* CsAs₄F₁₃ (space group I-4), neutral F vacancy (site 4 of 4), 36-atom cell: DFT-LDA calculated max. energy gap near EF 2.540 eV, calculated HOMO-LUMO energy gap ΔEHL 0.862 eV
* ordered Ge₀.₂₅Si₀.₇₅O₂ (space group C2/m), neutral O self-interstitial, 36-atom cell: DFT-LDA calculated max. energy gap near EF 4.114 eV, calculated HOMO-LUMO energy gap ΔEHL 4.114 eV
* K₂MgZnF₆ (space group Fm-3m): revPBE+D3 calculated max. energy gap near EF 6.059 eV, calculated HOMO-LUMO energy gap ΔEHL 6.059 eV
* HfZrGeTiO₈ (space group I-4), Nb replacing Hf, 1 in 4: GGA-PBE calculated max. energy gap near EF 2.884 eV, calculated HOMO-LUMO energy gap ΔEHL 0.214 eV